According to MACE-MPA-0 (machine-learned potential), WMo2Cr in F-43m (remark: without LO-TO splitting) has a highest Γ-point phonon frequency of 244 cm⁻¹.
At the r2SCAN meta-GGA level, a Sb-for-Nb substitution (Sb_Nb) in Ca5NbN4F2 in Amm2, orthorhombic (substitution level 1/4) shows a ΔE_sub of 4.25 eV.
According to HSE06+D3(BJ), a Pb-for-Sn substitution (Pb_Sn) in Hf3Sn2S2Se8 in P-3m1, trigonal (substitution level 1/6) (remark: doubtful: it includes the strain energy of another functional's geometry) has a ΔE_sub of 1.40 eV.
At the HSE12s level, a (010)-oriented film of Sc2ZrNiAu2Al3 (thickness ≈ 12 Å, indexed as {10-10} in the underlying hexagonal cell, Hg substituted for the outermost Au) shows a calculated electronic band gap of 0.00 eV.
At the r2SCAN meta-GGA level, a (001)-oriented surface of ordered Si0.5Sn0.5 in I2_13, cubic (10.7 Å layer with hydrogen surface passivation) shows a workfunction of 4.28 eV.
According to PET-OMat-S (machine-learned potential), a neutral N-on-As antisite in Al4NP2As in Cm (32-atom cell, from the pure elements) has an E_f of -0.14 eV.
According to GGA-PBEsol, ordered Rb0.75K0.25Cl2 in P1, triclinic (remark: doubtful) has a me* of 1.29 m_e.
At the rMS-RPBEl level, a (110)-oriented surface of ScTiCo2 in P4/mmm, tetragonal (8.4 Å thick film) (remark: doubtful) shows a density of states N(E) averaged over approximately EF ± 0.2 eV of 0.702 states/eV per atom, a spin polarization near EF of -17.84 % and a largest local spin magnetic moment μ_spin of 1.116 μB.